DFT results

formula & space group & theory & result \\
\hline
SnPt$_{2}$Sc$_{2}$ & C2/c & r²SCAN & per-atom electron population of the occupied Sn(5p) states 3.2; Sn 5p-band center vs. E$_{F}$ (occupied states) -3.44 eV \\
ScNbGe & P4/nmm & r²SCAN & average Bader charge of Sc 1.50 e; average Bader charge of Nb 0.37 e; average Bader charge of Ge -1.88 e \\